HSEsol gives SbP3 in R3, no. 146 a theoretical smallest direct gap of 1.410 eV and a median energy of the optical transitions of 2.941 eV.